Calculated properties

Calculations on the gas-phase ligand-exchange reaction MoCl4 + SiH3N(CH3)2 → Mo(N(CH3)2)Cl3 + SiH3Cl with PBE0-D3(BJ)//ωB97X-D3(BJ) (remark: not checked against measurements) yield an enthalpy of reaction at 298 K of -31.5 kJ/mol. With DFT (LDA), we obtain for P21/c ZrO2 with N substituting on 6.25% of anion sites, charge-balanced by O vacancies at 3.12% site concentration (Zr32O58N4 cell at its equilibrium lattice parameters) (remark: not checked against measurements) a shortest pseudocubic lattice parameter of 5.113 angstrom, an intermediate pseudocubic lattice parameter of 5.166 angstrom and a largest of the three pseudocubic cell lengths of 5.267 angstrom. Calculations on oxygen vacancy (V_O) in a-InGaZnO4 (averaged over samples, Fermi level at EC, chemical potential from ½O2) with DFT (r2SCAN) (remark: a learned potential made the glass; not checked against measurements) yield a formation energy at the most stable site in charge state +2 of 1.94 eV and a formation energy at the most stable site in charge state 0 of 2.78 eV. Calculations on a single gas-phase pair of neutral Ti and Te atoms (most stable electronic state found within the spin-unrestricted approach) with scalar-relativistic r2SCAN yield a number of excess majority-spin electrons at a distance of 1.3 Å of 4, a number of excess majority-spin electrons at a distance of 1.4 Å of 4, a number of excess majority-spin electrons at a distance of 1.5 Å of 2, a number of excess majority-spin electrons at a distance of 1.6 Å of 2, a number of excess majority-spin electrons at a distance of 1.8 Å of 2 and a number of excess majority-spin electrons at a distance of 2 Å of 2. With LC-ωPBE-D3(BJ)/SMD//B3LYP-D4, we obtain for the reaction of H3PO4 with Si(CH3)(OH)2–NHSiH3 (model compound for SiCN) that cleaves the Si–N linkage in aqueous solution (explicit solvation by 3 further H2O, 1 mol dm⁻³ etchant, by an associative mechanism) (remark: this method missed its lab check) a reactant-complex free energy at 25 °C, referenced to the free reactants of 16.6 kJ/mol, a Gibbs free energy of the first transition state (Si-O bond formation) relative to the separated reactants at 25 °C of 44.5 kJ/mol, a Gibbs energy of the addition intermediate at 25 °C measured from the isolated reactants of 7.1 kJ/mol, a ΔG‡(TS2) with respect to the separated reactants for Si–N bond scission at 25 °C of 12.8 kJ/mol and a Gibbs free energy change from the separated reactants to the product complex at 25 °C of -35.6 kJ/mol. Calculations on a free-standing (001) slab of tetragonal (P42/nmc) HfO2 with 12 cation layers (indexing cell: 3.6 × 3.6 × 5.2 Å, adsorbates: none) with r2SCAN+rVV10 (remark: not checked against measurements; the k-mesh can miss a band edge) yield an electron affinity from the bulk CBM, averaged over both surfaces of 3.22 eV. Calculations on cyclo[CCCH2CHCHCHCH2CH]* → cyclo[CCCH2CHCHCCH2CH]* + H* on Rh(111) with harmonic transition-state theory on rev-vdW-DF2 (remark: this method missed its lab check on barriers) yield a log10(k1/s⁻¹), forward step, T = 200 °C of 8.2, a log10(k1/s⁻¹), forward step, T = 300 °C of 9.0, a log10(k1/s⁻¹), forward step, T = 400 °C of 9.6 and a lg(k_rev/s⁻¹) at 300 °C, site-normalised, unit coverages of 7.2. With transition-state theory on optB88-vdW//r2SCAN+rVV10, we obtain for the reaction [C4H4N]* + MoO2Cl2 → Cl* + [C4H4N]MoO2Cl* at a full inhibitor layer of pyrrole (bound by pyrrole → C4H4N* + ½ H2; 4.6 per nm²) on clean Mo(110) (1.54 nm² supercell, gas pressure 10 Pa) (remark: not checked against measurements; from a constrained structure, not a true saddle; the adsorbed precursor is ionized, so this holds only at about one per cell; with estimated vibrations) a log10(k/s⁻¹) from the adsorbed state at 400 °C of 4.5. Calculations on a single gas-phase pair of neutral Al and Os atoms (most stable electronic state found within the spin-unrestricted approach) with scalar-relativistic r2SCAN yield a ⟨S**2⟩ at r = 0.25 Å of 0.75, a ⟨S**2⟩ at r = 0.3 Å of 0.75, a ⟨S**2⟩ at r = 0.35 Å of 0.76, a ⟨S**2⟩ at r = 0.4 Å of 0.76, a ⟨S**2⟩ at r = 0.45 Å of 0.76 and a ⟨S**2⟩ at r = 0.5 Å of 0.76. With r2SCAN+rVV10, we obtain for one Au adatom on freestanding perfect h-BN monolayer with the in-plane lattice expanded by 6% biaxially (at its adsorption site) (remark: this method missed its lab check) a d⊥ from the sheet mid-plane of 2.32 angstrom. With harmonic transition-state theory on optB88-vdW//rev-vdW-DF2, we obtain for the surface reaction RhH(ads) + H(ads) → Rh(ads) + H2(ads) on RhAl(110), Al/Rh-terminated (remark: the same calculation in rev-vdW-DF2 missed its lab check on barriers; only an estimate, as no saddle converged) a log10 of the forward rate constant in site⁻¹ s⁻¹ at 200 °C and unit coverages of -1.8, a log10 of the forward rate constant in site⁻¹ s⁻¹ at 300 °C and unit coverages of 0.6, a log10 of the forward rate constant in site⁻¹ s⁻¹ at 400 °C and unit coverages of 2.4 and a lg(k_rev/s⁻¹) at 300 °C, site-normalised, unit coverages of 4.7. Calculations on the gas-phase reaction [BaI2]2 → 2 BaI2 with PBE0-D3(BJ) (remark: not checked against measurements) yield a ΔH_diss(298 K) of 210.8 kJ/mol and a ΔS(298 K, 1 bar) for the reaction of 191 J/(mol K). With PBE0-D3(BJ)//ωB97X-D3(BJ), we obtain for the gas-phase DEA reaction RuOCl2 + e⁻ → RuOCl + Cl⁻ (remark: not checked against measurements; a ground state's spin is unsure) a thermochemical reaction threshold ΔE(0 K) of -0.06 eV. Calculations on (Zn, Si)-codoped w-Al0.75Sc0.25N with Zn on 8.33% and Si on 8.33% of cation sites (zero external stress, random alloy modelled by one Al28Sc12Si4Zn4N48 SQS, no domain walls) with r2SCAN+rVV10 (remark: not checked against measurements) yield a piezoelectric tensor component e33 of 2.13 C/m², a piezoelectric tensor component e31 of -0.68 C/m², a piezoelectric tensor component e15 of -0.30 C/m² and an effective thin-film piezoelectric coefficient e31,f of -1.74 C/m². Calculations on gaseous Si(tBu)(OMe)3 with PBE0-D3(BJ) yield a Si-C bond distance, center to ligand of 1.867 angstrom, a min. d(Si-O) (central atom–ligand) of 1.631 angstrom, a longest silicon-oxygen distance from centre to ligand of 1.642 angstrom, a central Si atomic charge from intrinsic atomic orbitals of 1.65 e and a QTAIM atomic charge q(Si) at the central atom of 3.15 e. With rev-vdW-DF2//r2SCAN+rVV10, we obtain for the reaction MoO2Cl2 → MoOCl2* + O* on Si(100)-(2×1) with two H per dimer, one on each dimer atom (supercell area of 1.18 nm²) (remark: r2SCAN+rVV10 missed its lab check on barriers; a spin crossing wasn't calculated; a structure isn't fully relaxed; the path was followed in a higher electronic state) a saddle-point energy relative to the isolated reactants of 0.71 eV.